Relaxed structures from a DFT study of RhF6 adsorbed on Rh(111) precovered with 15.9 Zn per nm²

They can include metastable forms and reference structures, such as a clean host or a free molecule. Learned potentials proposed many of the starting structures, and made any amorphous part.

A slab (F6Rh65Zn16), relaxed in rev-vdW-DF2 with the first 32 atoms held:
87
Lattice="10.7803 0 0 -5.3901 9.336 0 0 0 25" pbc="T T F"
Rh 0 1.556 6
Rh 2.695 1.556 6
Rh 5.39 1.556 6
Rh 8.085 1.556 6
Rh -1.347 3.89 6
Rh 1.347 3.89 6
Rh 4.043 3.89 6
Rh 6.738 3.89 6
Rh -2.695 6.224 6
Rh 0 6.224 6
Rh 2.695 6.224 6
Rh 5.39 6.224 6
Rh -4.043 8.558 6
Rh -1.348 8.558 6
Rh 1.348 8.558 6
Rh 4.043 8.558 6
Rh 1.347 0.778 8.2
Rh 4.043 0.778 8.2
Rh 6.738 0.778 8.2
Rh 9.433 0.778 8.2
Rh 0 3.112 8.2
Rh 2.695 3.112 8.2
Rh 5.39 3.112 8.2
Rh 8.085 3.112 8.2
Rh -1.347 5.446 8.2
Rh 1.347 5.446 8.2
Rh 4.043 5.446 8.2
Rh 6.738 5.446 8.2
Rh -2.695 7.78 8.2
Rh 0 7.78 8.2
Rh 2.695 7.78 8.2
Rh 5.39 7.78 8.2
Rh 2.701 0.003 10.366
Rh 10.771 0.005 10.369
Rh -1.347 2.344 10.368
Rh 1.347 2.347 10.37
Rh 4.041 2.342 10.367
Rh 6.737 2.334 10.355
Rh -2.688 4.666 10.368
Rh 0.004 4.67 10.399
Rh 2.691 4.67 10.399
Rh 5.382 4.665 10.367
Rh -1.336 6.995 10.369
Rh 1.347 6.997 10.399
Rh 4.031 6.996 10.37
Rh 6.738 6.996 10.366
Rh 0.006 9.331 10.368
Rh 2.687 9.331 10.368
Rh -0.003 1.547 12.566
Rh 2.692 1.547 12.564
Rh 5.385 1.557 12.552
Rh 8.083 1.557 12.552
Rh -1.357 3.889 12.624
Rh 1.344 3.87 12.625
Rh 4.046 3.888 12.625
Rh 6.734 3.894 12.552
Rh -2.711 6.233 12.566
Rh -0.026 6.239 12.621
Rh 2.71 6.237 12.625
Rh 5.396 6.231 12.564
Rh -4.047 8.561 12.569
Rh -1.363 8.567 12.567
Rh 1.344 8.567 12.625
Rh 4.049 8.565 12.567
Zn 1.338 5.451 14.606
Zn 1.338 0.752 14.724
Zn 4.039 0.786 14.713
Zn 6.728 0.834 14.686
Zn 9.418 0.786 14.714
Zn -0.016 3.014 14.723
Zn 2.696 3.014 14.722
Zn 5.425 3.092 14.687
Zn 8.033 3.092 14.686
Zn 6.729 5.445 14.712
Zn -1.449 5.496 14.719
Zn 4.127 5.495 14.72
Zn -2.732 7.801 14.721
Zn -0.093 7.843 14.721
Zn 2.771 7.842 14.723
Zn 5.409 7.802 14.723
F -0.378 4.462 16.213
F 3.054 4.463 16.213
F 1.339 7.433 16.215
Rh 1.338 5.451 17.171
F 1.337 3.791 18.051
F -0.098 6.28 18.055
F 2.774 6.281 18.054

A slab (F6Rh65Zn16), relaxed in rev-vdW-DF2 with the first 32 atoms held:
87
Lattice="10.7803 0 0 -5.3901 9.336 0 0 0 25" pbc="T T F"
Rh 0 1.556 6
Rh 2.695 1.556 6
Rh 5.39 1.556 6
Rh 8.085 1.556 6
Rh -1.347 3.89 6
Rh 1.347 3.89 6
Rh 4.043 3.89 6
Rh 6.738 3.89 6
Rh -2.695 6.224 6
Rh 0 6.224 6
Rh 2.695 6.224 6
Rh 5.39 6.224 6
Rh -4.043 8.558 6
Rh -1.348 8.558 6
Rh 1.348 8.558 6
Rh 4.043 8.558 6
Rh 1.347 0.778 8.2
Rh 4.043 0.778 8.2
Rh 6.738 0.778 8.2
Rh 9.433 0.778 8.2
Rh 0 3.112 8.2
Rh 2.695 3.112 8.2
Rh 5.39 3.112 8.2
Rh 8.085 3.112 8.2
Rh -1.347 5.446 8.2
Rh 1.347 5.446 8.2
Rh 4.043 5.446 8.2
Rh 6.738 5.446 8.2
Rh -2.695 7.78 8.2
Rh 0 7.78 8.2
Rh 2.695 7.78 8.2
Rh 5.39 7.78 8.2
Rh 2.699 0.002 10.404
Rh 5.384 0.001 10.384
Rh 1.357 2.332 10.371
Rh 4.04 2.328 10.384
Rh 6.728 2.329 10.365
Rh 9.434 2.33 10.359
Rh 0.011 4.675 10.373
Rh 2.7 4.663 10.375
Rh 5.381 4.662 10.374
Rh 8.079 4.673 10.362
Rh -4.044 7.01 10.365
Rh -1.346 7.012 10.372
Rh 1.345 7.009 10.374
Rh 4.039 7.002 10.359
Rh -5.385 9.333 10.365
Rh 2.685 9.334 10.373
Rh -1.343 3.896 12.549
Rh -0.02 1.569 12.551
Rh 2.668 1.579 12.621
Rh 5.404 1.569 12.576
Rh 8.089 1.567 12.569
Rh 1.347 3.894 12.602
Rh 4.025 3.893 12.619
Rh 6.746 3.894 12.571
Rh -2.697 6.209 12.55
Rh 0 6.227 12.599
Rh 2.692 6.226 12.569
Rh 5.383 6.223 12.557
Rh -1.344 8.532 12.628
Rh 1.338 8.548 12.619
Rh -4.06 8.553 12.607
Rh 4.034 8.558 12.558
Zn 4.041 0.79 14.561
Zn 6.87 0.739 14.676
Zn 1.214 0.831 14.668
Zn 9.431 0.784 14.717
Zn -0.027 3.142 14.712
Zn 8.138 3.152 14.681
Zn 5.414 3.261 14.677
Zn -1.343 5.425 14.711
Zn 1.342 5.455 14.721
Zn 4.019 5.482 14.721
Zn 6.732 5.458 14.718
Zn -2.725 7.653 14.671
Zn 2.706 7.758 14.721
Zn 5.324 7.753 14.683
Zn 2.672 3.145 14.861
Zn 0.009 7.76 14.864
F 5.667 1.727 16.059
F -2.966 9.19 16.058
F 3.018 2.552 16.837
F -0.333 8.36 16.838
Rh 4.039 0.788 17.152
F 2.841 0.097 18.416
F 5.237 1.483 18.415

A slab (F6Rh65Zn16), relaxed in rev-vdW-DF2 with the first 32 atoms held:
87
Lattice="10.7803 0 0 -5.3901 9.336 0 0 0 25" pbc="T T F"
Rh 0 1.556 6
Rh 2.695 1.556 6
Rh 5.39 1.556 6
Rh 8.085 1.556 6
Rh -1.347 3.89 6
Rh 1.347 3.89 6
Rh 4.043 3.89 6
Rh 6.738 3.89 6
Rh -2.695 6.224 6
Rh 0 6.224 6
Rh 2.695 6.224 6
Rh 5.39 6.224 6
Rh -4.043 8.558 6
Rh -1.348 8.558 6
Rh 1.348 8.558 6
Rh 4.043 8.558 6
Rh 1.347 0.778 8.2
Rh 4.043 0.778 8.2
Rh 6.738 0.778 8.2
Rh 9.433 0.778 8.2
Rh 0 3.112 8.2
Rh 2.695 3.112 8.2
Rh 5.39 3.112 8.2
Rh 8.085 3.112 8.2
Rh -1.347 5.446 8.2
Rh 1.347 5.446 8.2
Rh 4.043 5.446 8.2
Rh 6.738 5.446 8.2
Rh -2.695 7.78 8.2
Rh 0 7.78 8.2
Rh 2.695 7.78 8.2
Rh 5.39 7.78 8.2
Rh -0.002 0.011 10.366
Rh 2.693 0 10.359
Rh 5.39 0.001 10.359
Rh 8.085 0.014 10.371
Rh -1.345 2.343 10.394
Rh 1.341 2.336 10.379
Rh 4.041 2.336 10.359
Rh 6.742 2.339 10.378
Rh -2.688 4.66 10.392
Rh -0.01 4.666 10.394
Rh 2.682 4.663 10.369
Rh 5.399 4.664 10.366
Rh -4.032 6.994 10.369
Rh -1.346 6.996 10.378
Rh 1.338 6.997 10.367
Rh 4.041 7.003 10.356
Rh -0.001 1.538 12.613
Rh 8.083 1.545 12.602
Rh 2.7 1.556 12.564
Rh 5.382 1.553 12.565
Rh 1.355 3.9 12.603
Rh 4.036 3.894 12.555
Rh 6.715 3.901 12.611
Rh -2.713 6.232 12.6
Rh 0.012 6.237 12.614
Rh 2.702 6.232 12.561
Rh 5.375 6.233 12.561
Rh 4.04 8.549 12.562
Rh -4.046 8.556 12.556
Rh -1.353 8.566 12.564
Rh 1.348 8.561 12.556
Rh -1.352 3.893 12.663
Zn 1.393 0.736 14.688
Zn 9.4 0.694 14.723
Zn 4.035 0.783 14.728
Zn 6.699 0.758 14.715
Zn 8.003 3.037 14.676
Zn 0.098 3.095 14.676
Zn 2.724 3.104 14.713
Zn 5.317 3.098 14.689
Zn 1.43 5.477 14.722
Zn 4.044 5.452 14.717
Zn 6.662 5.516 14.719
Zn -1.393 5.553 14.68
Zn -2.711 7.821 14.714
Zn 2.682 7.777 14.717
Zn 5.376 7.793 14.717
Zn 0.004 7.851 14.69
F -0.813 2.307 16.315
F 7.832 4.206 16.324
F -0.25 5.107 16.308
Rh -1.332 3.871 17.632
F 8.381 2.669 18.597
F 0.249 3.543 18.587
F -1.829 5.401 18.596

A slab (F6Rh65Zn16), relaxed in rev-vdW-DF2 with the first 32 atoms held:
87
Lattice="10.7803 0 0 -5.3901 9.336 0 0 0 25" pbc="T T F"
Rh 0 1.556 6
Rh 2.695 1.556 6
Rh 5.39 1.556 6
Rh 8.085 1.556 6
Rh -1.347 3.89 6
Rh 1.347 3.89 6
Rh 4.043 3.89 6
Rh 6.738 3.89 6
Rh -2.695 6.224 6
Rh 0 6.224 6
Rh 2.695 6.224 6
Rh 5.39 6.224 6
Rh -4.043 8.558 6
Rh -1.348 8.558 6
Rh 1.348 8.558 6
Rh 4.043 8.558 6
Rh 1.347 0.778 8.2
Rh 4.043 0.778 8.2
Rh 6.738 0.778 8.2
Rh 9.433 0.778 8.2
Rh 0 3.112 8.2
Rh 2.695 3.112 8.2
Rh 5.39 3.112 8.2
Rh 8.085 3.112 8.2
Rh -1.347 5.446 8.2
Rh 1.347 5.446 8.2
Rh 4.043 5.446 8.2
Rh 6.738 5.446 8.2
Rh -2.695 7.78 8.2
Rh 0 7.78 8.2
Rh 2.695 7.78 8.2
Rh 5.39 7.78 8.2
Rh 2.693 0.001 10.356
Rh -1.348 2.335 10.359
Rh 1.347 2.348 10.37
Rh 4.041 2.345 10.365
Rh 6.735 2.334 10.359
Rh -2.696 4.67 10.359
Rh 0.004 4.673 10.378
Rh 2.698 4.677 10.393
Rh 5.384 4.67 10.379
Rh -1.339 6.998 10.366
Rh 1.355 6.995 10.392
Rh 4.033 7 10.394
Rh 6.725 6.997 10.369
Rh 0.01 9.328 10.369
Rh 2.696 9.33 10.378
Rh 5.38 9.331 10.367
Rh 2.692 1.547 12.561
Rh 0 1.559 12.556
Rh 5.387 1.554 12.556
Rh 8.08 1.565 12.564
Rh -1.355 3.887 12.565
Rh 1.346 3.879 12.602
Rh 4.042 3.872 12.612
Rh 6.742 3.89 12.564
Rh -2.701 6.228 12.555
Rh -0.022 6.235 12.611
Rh 5.398 6.234 12.603
Rh -4.036 8.566 12.561
Rh -1.362 8.566 12.561
Rh 1.33 8.566 12.6
Rh 4.055 8.571 12.614
Rh 2.69 6.227 12.663
Zn 1.334 0.776 14.717
Zn 4.028 0.791 14.717
Zn 6.721 0.82 14.714
Zn 9.437 0.851 14.689
Zn 2.663 3.028 14.722
Zn -0.038 3.093 14.715
Zn 5.434 3.07 14.688
Zn 8.077 3.118 14.728
Zn -1.42 5.432 14.689
Zn 1.266 5.37 14.678
Zn 4.141 5.427 14.675
Zn 6.767 5.438 14.713
Zn -2.694 7.786 14.717
Zn 5.473 7.81 14.723
Zn -0.076 7.85 14.719
Zn 2.65 7.887 14.679
F 3.224 4.659 16.319
F 1.097 6.558 16.319
F 3.798 7.458 16.309
Rh 2.71 6.226 17.633
F 1.638 5.029 18.599
F 4.289 5.897 18.591
F 2.215 7.76 18.591

A slab (F6Rh65Zn16), relaxed in rev-vdW-DF2 with the first 32 atoms held:
87
Lattice="10.7803 0 0 -5.3901 9.336 0 0 0 25" pbc="T T F"
Rh 0 1.556 6
Rh 2.695 1.556 6
Rh 5.39 1.556 6
Rh 8.085 1.556 6
Rh -1.347 3.89 6
Rh 1.347 3.89 6
Rh 4.043 3.89 6
Rh 6.738 3.89 6
Rh -2.695 6.224 6
Rh 0 6.224 6
Rh 2.695 6.224 6
Rh 5.39 6.224 6
Rh -4.043 8.558 6
Rh -1.348 8.558 6
Rh 1.348 8.558 6
Rh 4.043 8.558 6
Rh 1.347 0.778 8.2
Rh 4.043 0.778 8.2
Rh 6.738 0.778 8.2
Rh 9.433 0.778 8.2
Rh 0 3.112 8.2
Rh 2.695 3.112 8.2
Rh 5.39 3.112 8.2
Rh 8.085 3.112 8.2
Rh -1.347 5.446 8.2
Rh 1.347 5.446 8.2
Rh 4.043 5.446 8.2
Rh 6.738 5.446 8.2
Rh -2.695 7.78 8.2
Rh 0 7.78 8.2
Rh 2.695 7.78 8.2
Rh 5.39 7.78 8.2
Rh 2.689 0.005 10.362
Rh 5.401 0.007 10.374
Rh 1.346 2.341 10.365
Rh 4.044 2.344 10.372
Rh 6.735 2.341 10.374
Rh 9.43 2.334 10.359
Rh 0.006 4.665 10.365
Rh 2.699 4.67 10.404
Rh 5.384 4.668 10.384
Rh 8.075 4.666 10.373
Rh -1.347 6.997 10.359
Rh 1.357 7 10.371
Rh 4.04 6.996 10.384
Rh 6.728 6.997 10.365
Rh 2.699 9.331 10.375
Rh 5.382 9.33 10.374
Rh -1.343 8.564 12.55
Rh 2.693 1.541 12.55
Rh -0.007 1.554 12.557
Rh 5.391 1.559 12.599
Rh 8.082 1.558 12.569
Rh -1.356 3.89 12.558
Rh 1.331 3.885 12.607
Rh 4.046 3.864 12.628
Rh 6.728 3.88 12.618
Rh -2.692 6.235 12.569
Rh -0.02 6.237 12.551
Rh 2.668 6.247 12.621
Rh 5.404 6.237 12.576
Rh -4.034 8.562 12.571
Rh 1.347 8.562 12.602
Rh 4.025 8.561 12.619
Zn 4.041 5.458 14.561
Zn 1.342 0.79 14.718
Zn 4.047 0.756 14.711
Zn 6.733 0.786 14.721
Zn 9.41 0.814 14.721
Zn 2.665 2.984 14.671
Zn -0.066 3.085 14.683
Zn 8.096 3.09 14.722
Zn 6.869 5.407 14.676
Zn -1.349 5.452 14.717
Zn 1.214 5.499 14.668
Zn -2.643 7.82 14.681
Zn -0.027 7.81 14.713
Zn 5.414 7.928 14.677
Zn 5.4 3.091 14.863
Zn 2.672 7.813 14.863
F 2.426 4.522 16.057
F 5.667 6.394 16.06
F 5.057 3.69 16.839
F 3.02 7.218 16.838
Rh 4.04 5.454 17.153
F 2.841 4.762 18.416
F 5.238 6.148 18.416

A slab (F6Rh65Zn16), relaxed in rev-vdW-DF2 with the first 32 atoms held:
87
Lattice="10.7803 0 0 -5.3901 9.336 0 0 0 25" pbc="T T F"
Rh 0 1.556 6
Rh 2.695 1.556 6
Rh 5.39 1.556 6
Rh 8.085 1.556 6
Rh -1.347 3.89 6
Rh 1.347 3.89 6
Rh 4.043 3.89 6
Rh 6.738 3.89 6
Rh -2.695 6.224 6
Rh 0 6.224 6
Rh 2.695 6.224 6
Rh 5.39 6.224 6
Rh -4.043 8.558 6
Rh -1.348 8.558 6
Rh 1.348 8.558 6
Rh 4.043 8.558 6
Rh 1.347 0.778 8.2
Rh 4.043 0.778 8.2
Rh 6.738 0.778 8.2
Rh 9.433 0.778 8.2
Rh 0 3.112 8.2
Rh 2.695 3.112 8.2
Rh 5.39 3.112 8.2
Rh 8.085 3.112 8.2
Rh -1.347 5.446 8.2
Rh 1.347 5.446 8.2
Rh 4.043 5.446 8.2
Rh 6.738 5.446 8.2
Rh -2.695 7.78 8.2
Rh 0 7.78 8.2
Rh 2.695 7.78 8.2
Rh 5.39 7.78 8.2
Rh -0.001 0.009 10.373
Rh 2.692 0.006 10.374
Rh 5.388 0.001 10.362
Rh 8.086 0.007 10.374
Rh -1.342 2.337 10.38
Rh 1.343 2.337 10.381
Rh 4.036 2.334 10.374
Rh 6.744 2.333 10.374
Rh -2.689 4.665 10.372
Rh 0 4.662 10.381
Rh 2.687 4.665 10.373
Rh 5.389 4.661 10.363
Rh -4.037 7.006 10.363
Rh -1.343 6.997 10.374
Rh 1.342 6.998 10.374
Rh 4.034 7.007 10.364
Rh 5.387 6.226 12.53
Rh -0.004 1.54 12.601
Rh 2.696 1.555 12.596
Rh 5.387 1.554 12.571
Rh 8.076 1.555 12.598
Rh -1.37 3.903 12.597
Rh 1.36 3.902 12.6
Rh 4.043 3.895 12.584
Rh 6.73 3.896 12.583
Rh -2.704 6.228 12.584
Rh -0.004 6.232 12.598
Rh 2.696 6.228 12.583
Rh -4.047 8.555 12.583
Rh -1.348 8.562 12.571
Rh 1.34 8.562 12.57
Rh 4.04 8.555 12.582
Zn -0.009 3.118 14.576
Zn 1.426 0.719 14.719
Zn 9.34 0.719 14.718
Zn 4.065 0.766 14.73
Zn 6.698 0.766 14.732
Zn 2.785 3.073 14.718
Zn 5.382 3.121 14.721
Zn 7.981 3.075 14.717
Zn 4.08 5.477 14.682
Zn 6.683 5.477 14.683
Zn -1.367 5.556 14.719
Zn 1.351 5.557 14.719
Zn 5.382 7.732 14.682
Zn -2.706 7.784 14.721
Zn -0.009 7.821 14.731
Zn 2.688 7.785 14.721
F -0.007 1.134 16.206
F -1.733 4.112 16.206
F 1.722 4.114 16.205
Rh -0.004 3.124 17.149
F 1.431 2.298 18.036
F 9.344 2.297 18.04
F -0.003 4.785 18.027
